DFT results

## a-Al2O3 (7.2 F/nm²), surface Al atom (bonded to F and 4 O, and to O of the adsorbate; 1.8 Å below the adsorbate-free surface's top heavy atom) beside intact adsorbed W(CO)6, adsorbate coverage of 0.90 per nm²
r²SCAN ΔSCF on r²SCAN+rVV10 geometries results
remark: its lab check passed, but had no case like this; one small patch, and a learned potential made the glass; the surface is metastable, as it has a lower form
Al 2p3/2 binding energy shift relative to the substrate peak: 0.76 eV
initial-state component of the Al 2p3/2 binding energy shift with respect to the substrate line: 0.73 eV
Al 2p3/2 final-state shift vs. the substrate line: 0.03 eV

## clean (10-10) surface of AlN, surface Al atom (bonded to 3 N, and to N of the adsorbate; 0.1 Å above the adsorbate-free surface's top heavy atom) beside intact adsorbed SiMe3(NHSiMe3), adsorbate coverage of 0.59 per nm²
r²SCAN ΔSCF on r²SCAN+rVV10 geometries results
remark: its lab check passed, but had no case like this; at best metastable, as a reacted form is lower
Al 2p3/2 binding energy shift relative to the substrate peak: 0.43 eV
initial-state component of the Al 2p3/2 binding energy shift with respect to the substrate line: 0.35 eV
Al 2p3/2 final-state shift vs. the substrate line: 0.08 eV